Q: What does r2SCAN meta-GGA give for the ScTi2Cu4 (110) surface in I4/mmm (outermost layer ScTi2Cu4, subsurface ScTi2Cu4)?
A: The surface energy σ is 1.70 J/m^2.

Task: estimate the r²SCAN+rVV10 result for the (102) surface of PbS3 in P21/m (ending in Pb (out of PbS) over S (out of PbS) and S).
Answer: surface energy σ 0.24 J/m^2

Q: What does r2SCAN meta-GGA give for the Ba2ZrTaO6 (100) surface in Fm-3m (outermost layer a half-occupied layer of Ba2O2, subsurface ZrTaO4)?
A: The surface energy σ is 1.37 J/m^2.

Task: estimate the r2SCAN meta-GGA result for the SrSc4O6 (001) surface in Cmcm (outermost layer a half-occupied layer of SrO, subsurface O).
Answer: surface energy σ 1.18 J/m^2

Task: estimate the r2SCAN meta-GGA result for the orthorhombic molybdenum nickel boride (112) surface (outermost layer B, subsurface Mo).
Answer: surface energy σ 3.09 J/m^2

Q: What does r2SCAN meta-GGA give for the Y3RuO7 (011) surface in C2221 (outermost layer O, subsurface 2 O)?
A: The surface energy σ is 1.06 J/m^2.

Q: What does r2SCAN meta-GGA give for the (100) surface of C15 LaRh2 in Fd-3m (ending in half a plane of La over 2 Rh)?
A: The surface energy σ is 1.59 J/m^2.

Q: What does r²SCAN+rVV10 give for the RbHgSbSe3 (111) surface in P21/c (outermost layer RbHgSe, subsurface Se)?
A: The surface energy σ is 0.30 J/m^2.

Q: What does r2SCAN meta-GGA give for the YbPb (001) surface in P4/mmm (outermost layer a half-occupied layer of Yb, subsurface Pb)?
A: The surface energy σ is 1.01 J/m^2.

Q: What does r2SCAN meta-GGA give for the ordered In0.75Al0.25P (100) surface in P-43m (outermost layer a half-occupied layer of In, subsurface 2 P)?
A: The surface energy σ is 1.03 J/m^2.

Task: estimate the r2SCAN meta-GGA result for the (111) surface of La3TlC in Pm-3m (ending in half a plane of C over La3Tl).
Answer: surface energy σ 0.94 J/m^2

Q: What does r2SCAN meta-GGA give for the scheelite-type barium tungstate (110) surface in I41/a (outermost layer O, subsurface O)?
A: The surface energy σ is 0.64 J/m^2.